Calculated properties

When Sr2BiTaO6 (C2/m) is calculated with DFT (PBEsol), the average distance from the Sr site to its 5 nearest neighbors is 2.543 Å.
We ran DFT (r2SCAN) on NbBiSr2O6 (C2/m, #12) and found that its average distance from the Sr site to its 5 nearest neighbors is 2.567 Å.